First-principles data

BiAsO3 (I41md, no. 109) by DFT-r2SCAN => shear modulus of elasticity 14 GPa, elastic modulus 35 GPa